{"compound": "missing nitrogen atom with 2 added hydrogen atoms near the GaN(0001)/Al₂O₃ interface", "system": "4.1 Å into the GaN from interface 1, the Ga face, (0001), of GaN against Al2O3", "method": "HISS", "remark": "one site in one model; not checked against measurements", "ΔE_rxn for passivation at E_F = (E_C + E_V)/2 of GaN (molecular H₂ reservoir, negative = exothermic) [eV]": -0.01}
{"compound": "an O vacancy with added H near the interface of Al2O3 on In0.5Ga0.5As(110)", "system": "0.3 Å into the amorphous Al2O3 from interface 1, the upper (110) face of In0.5Ga0.5As against Al2O3", "method": "HISS", "remark": "one site in one model; includes a wider rearrangement of the stack; the passivant doesn't stay bonded at the defect; its depth differs with its charge; not checked against measurements", "ΔE_rxn for passivation at E_F = (E_C + E_V)/2 of In₀.₅Ga₀.₅As (molecular H₂ reservoir, negative = exothermic) [eV]": -0.49}
{"compound": "O vacancy with 2 added H atoms near the monoclinic HfO₂(001)/amorphous SiO₂ interface", "system": "0.2 Å into the monoclinic HfO2 from interface 1", "method": "DFT (r2SCAN)", "remark": "one site in one model; the defect moves or rebonds away from this site; the passivant doesn't stay bonded at the defect; not checked against measurements", "passivation reaction energy (negative if exothermic) exchanging atoms with H2 molecules (Fermi level at mid-gap of monoclinic HfO2) [eV]": 0.00}
{"compound": "O dangling bond (backed by one Si) with added H near the interface of amorphous SiO2 on monolayer MoS2", "system": "0.7 Å into the amorphous SiO2 from interface 2", "method": "r2SCAN+rVV10", "remark": "one site in one model; includes a wider rearrangement of the stack; a lower structure may be missing; the same calculation in HSE06 missed its lab check", "passivation reaction energy (negative if exothermic) exchanging atoms with H₂ molecules at a Fermi level at mid-gap of monolayer MoS₂ [eV]": -2.30}